| formula | space group | system | functional | remark | result |
|---|---|---|---|---|---|
| ZnMnO2 | Pmn2_1 | species: O2 | r²SCAN+U | - | energy release (−ΔE) on reactive uptake of O2 5.22 eV per molecule; gravimetric O2 uptake in the first step 3.5 % |
| lutetium oxyfluoride | Imma | - | DFT (r2SCAN) | - | atomic volume 16.5 Å^3/atom |
| BiAlSiO5 | P-1 | - | DFT (PBE) | - | E_form -2.34 eV/atom |
| Na3Mn4Pd8O24 | C2/m | - | r²SCAN+U | the magnetic order is undecided | magnetic moment per atom 0.38 μB/atom |
| Ni2Se3 | Cmc21 | - | DFT (r2SCAN) | - | atomic volume 17.1 Å^3/atom |
| monoclinic Cu2GeS3 | Cc | - | DFT (r2SCAN) | - | atomic volume 18.3 Å^3/atom |
| Dy2SiTe | R-3m | - | the learned potential PET-OMat | - | MLIP energy of the lowest competing structure found relative to the crystal (both relaxed with the same MLIP) 2 meV/atom |
| Ba2OsMoO6 | Fm-3m | - | r²SCAN+U | - | magnetic moment per atom 0.00 μB/atom |